First-principles data

rVV10 run on Ge1 In1 Sb1 Te4 [No. 160], +2% (0001) biaxial strain (remark: without LO-TO splitting) finished: highest zone-center phonon frequency = 150 cm⁻¹
r²SCAN run on Cu1 Fe3 [No. 139] (remark: without LO-TO splitting) finished: highest zone-center phonon frequency = 311 cm⁻¹
PBEsol run on Br1 Cl1 H2 Na4 O2 [No. 6], -3% [010] uniaxial strain, lateral dimensions fixed (remark: without LO-TO splitting) finished: highest zone-center phonon frequency = 3614 cm⁻¹
PET-OMat-S (machine-learned potential) run on S1 Sc2 Se3 Y2 [No. 6] (remark: without LO-TO splitting) finished: highest zone-center phonon frequency = 321 cm⁻¹